With PET-OMat-S (machine-learned potential), we obtain for Ca2PtNi3P4 [P-4m2] a VRH shear modulus G of 45.53 GPa, a polycrystalline Young's modulus (Hill) of 121.6 GPa, an elastic stiffness constant C11 of 176.8 GPa, an elastic stiffness constant C12 of 83.79 GPa, an elastic stiffness constant C13 of 96.49 GPa and an elastic stiffness constant C33 of 204.4 GPa.
Calculations on monoclinic Br4KSb [C2/m, #12] with SevenNet-0+D3(BJ) (machine-learned potential) yield a VRH shear modulus G of 7.61 GPa, a polycrystalline Young's modulus (Hill) of 19.55 GPa and a Poisson's ratio (Hill) of 0.284.
Calculations on hexagonal CoMn2N [P-6m2, #187] with SevenNet-0 (machine-learned potential) yield a VRH shear modulus G of 38.53 GPa, a polycrystalline Young's modulus (Hill) of 107.0 GPa, an elastic stiffness constant C11 of 217.6 GPa, an elastic stiffness constant C12 of 156.4 GPa, an elastic stiffness constant C13 of 104.5 GPa and an elastic stiffness constant C33 of 275.0 GPa.
Calculations on orthorhombic AgSbSe [Pnma, #62] with DFT (PBEsol) yield a VRH shear modulus G of 11.37 GPa, a polycrystalline Young's modulus (Hill) of 31.45 GPa, a Poisson's ratio (Hill) of 0.383, a longitudinal sound speed in the polycrystalline material of 3.166 km s⁻¹, a transverse sound velocity v_t of the polycrystalline aggregate of 1.377 km s⁻¹ and an elastic-constant Debye temperature T_D of 151.6 K.